Calculated properties

The Mo-H pair (Mo_W–H_i) in 2H-tungsten disulfide (2H polytype, at the measured lattice, charge +1, Cs symmetry, local vibrational mode: the 3rd highest of 5) was studied in HSE06 hybrid DFT, where its harmonic vibrational frequency equals 717 cm^-1.
the gas-phase adduct of RuF5 with CH3CH2OH preceding protonolysis to Ru(CH3CH2O)F4 and HF (quartet) was studied in ωB97X-D3(BJ), where its Ru–F distance (bond broken in the reaction) equals 1.84 Å, its Mayer bond order for the ruthenium–fluorine bond that undergoes cleavage in the reaction equals 0.86, its H–O distance (bond broken in the reaction) equals 0.97 Å, its Mayer bond order for the hydrogen–oxygen bond that undergoes cleavage in the reaction equals 0.93, its Ru-O internuclear distance for the bond formed in going from reactants to products equals 2.08 Å and its Mayer bond order of the Ru–O bond formed in the reaction equals 0.45.
Mg on Ga's site next to Mg on Ga's site in β-Ga2O3 [C2/m] (charge +1, spin 3/2, on the Ga site with 6 O at a mean 2.00 Å and the Ga site with 6 O at a mean 2.00 Å, about C1 symmetry, nucleus: Mg with 6 O at 2.01 to 2.15 Å, part of the defect, 3.58 Å from the atom with the most spin) was studied in r²SCAN on HSE06 geometries (remark: the isotropic part lacks core polarization), where its A_iso(²⁵Mg) equals 0.63 MHz and its ²⁵Mg axial hyperfine parameter b (A∥ = a + 2b) equals -0.04 MHz.
Within HSE06 ΔSCF, an added O atom (bonded to 3 Ga at 1.95 to 2.00 Å; 0.3 Å into the amorphous SiO2 from the interface at the Ga face (0001) of GaN) at a Ga dangling bond (backed by three N) with added O (charge -1; 0.2 Å into the GaN from the interface at the Ga face (0001) of GaN) in a stack of SiO2 on the polar faces of GaN (remark: atoms' shifts narrowly missed their lab check; one small model of the interface) is found to have an oxygen 1s binding energy minus its average over the interior of the amorphous SiO2 lacking the defect of -2.69 eV.